DFT results

Calculations on Ir at an interstitial site in m-HfO2 (charge +2, spin 1/2, about Ci symmetry, nucleus: O with 1 Ir at 2.01 Å and 3 Hf at 2.13 to 2.23 Å, 2.01 Å from the atom with the most spin, mean of 2 alike) with r2SCAN on HSE06 geometries (remark: in a test radical the isotropic part was over 25% off the all-electron value) yield an a_iso(¹⁷O) of -3.67 MHz and an anisotropic ¹⁷O hyperfine coupling constant b (A∥ = a + 2b) of -3.86 MHz.
With r2SCAN on HSE06 geometries, we obtain for a Ta–La defect pair (Ta_{Zr}–La_{Zr}) in monoclinic ZrO2 (charge +1, spin 1/2, about C1 symmetry, nucleus: O with 1 O at 2.09 Å, 1 Ta at 2.12 Å and 3 Zr at 2.22 to 2.71 Å, with the most spin) (remark: a lower, rearranged state exists; in a test radical the isotropic part was over 25% off the all-electron value) an a_iso(¹⁷O) of -93.9 MHz and an anisotropic ¹⁷O hyperfine coupling constant b (A∥ = a + 2b) of -85.4 MHz.
With DD-PBE0 on HSE06 geometries, we obtain for a Si–C defect pair (Si_{Ga}–C_{O}) in beta-Ga2O3 (charge 0, spin 1/2, on the Ga site with 4 O at a mean 1.84 Å and the O site with 3 Ga at a mean 1.87 Å, about C1 symmetry, nucleus: O with 3 Ga at 1.85 to 1.93 Å, 2.76 Å from the atom with the most spin) an a_iso(¹⁷O) of -27.2 MHz, an anisotropic ¹⁷O hyperfine coupling constant b (A∥ = a + 2b) of -6.87 MHz, a ¹⁷O quadrupole coupling constant of 6.52 MHz and a spin-up minus spin-down electron count in the atom's Voronoi cell of 0.046 electrons.
With DD-PBE0 on HSE06 geometries, we obtain for a vacancy–La defect pair (Vac_{O}–La_{Hf}) in ordered Hf0.5Zr0.5O2 (Pc, no. 7) (polar orthorhombic phase, Hf and Zr in alternate (001) planes, charge -2, spin 1/2, on the O site with 2 Hf and 1 Zr at a mean 2.11 Å, about C1 symmetry, nucleus: O with 2 Zr at 2.04 to 2.12 Å and 1 Hf at 2.07 Å, 6.22 Å from the atom with the most spin) an a_iso(¹⁷O) of -6.72 MHz, an anisotropic ¹⁷O hyperfine coupling constant b (A∥ = a + 2b) of -2.88 MHz, a ¹⁷O quadrupole coupling constant of 1.23 MHz and a spin-up minus spin-down electron count in the atom's Voronoi cell of 0.037 electrons.
With DD-PBE0 on HSE06 geometries, we obtain for a K–C defect pair (K_{i}–C_{Si}) in alpha-quartz SiO2 (charge 0, spin 1/2, about C1 symmetry, nucleus: O with 1 C at 1.38 Å, 1 Si at 1.64 Å and 1 K at 2.80 Å, 1.38 Å from the atom with the most spin) an a_iso(¹⁷O) of -10.7 MHz, an anisotropic ¹⁷O hyperfine coupling constant b (A∥ = a + 2b) of -16.8 MHz, a ¹⁷O quadrupole coupling constant of -9.35 MHz and a spin-up minus spin-down electron count in the atom's Voronoi cell of 0.084 electrons.
Calculations on Mg-site Mn in MgO (charge +1, spin 2, about D4h symmetry, nucleus: O with 1 Mn at 1.98 Å and 5 Mg at 2.12 to 2.26 Å, 1.98 Å from the atom with the most spin, mean of 4 alike) with PBEsol on HSE06 geometries yield an a_iso(¹⁷O) of -1.93 MHz, an anisotropic ¹⁷O hyperfine coupling constant b (A∥ = a + 2b) of 1.40 MHz, a ¹⁷O quadrupole coupling constant of -2.87 MHz and a spin-up minus spin-down electron count in the atom's Voronoi cell of 0.037 electrons.
Calculations on Ta at an interstitial site in sapphire (Al2O3) (charge +2, spin 1/2, about Ci symmetry, nucleus: O with 4 Al at 1.90 to 2.22 Å and 1 Ta at 2.08 Å, 2.08 Å from the atom with the most spin, mean of 2 alike) with DD-PBE0 on HSE06 geometries (remark: this charge is never the stable one) yield an a_iso(¹⁷O) of -0.36 MHz, an anisotropic ¹⁷O hyperfine coupling constant b (A∥ = a + 2b) of -4.99 MHz, a ¹⁷O quadrupole coupling constant of -1.71 MHz and a spin-up minus spin-down electron count in the atom's Voronoi cell of 0.038 electrons.
With r2SCAN on HSE06 geometries, we obtain for a vacancy–F defect pair (Vac_{O}–F_{O}) in quartz-type GeO2 (charge 0, spin 1/2, about C1 symmetry, nucleus: O with 2 Ge at 1.73 to 1.78 Å, 1.78 Å from the atom with the most spin, the higher in isotropic coupling's size of 2 such) (remark: this charge is never the stable one; in a test radical the isotropic part was over 25% off the all-electron value) an a_iso(¹⁷O) of -61.9 MHz and an anisotropic ¹⁷O hyperfine coupling constant b (A∥ = a + 2b) of -12.7 MHz.